HSE run on MgAl2SiN4 (Pc) finished: computed E_g = 5.45 eV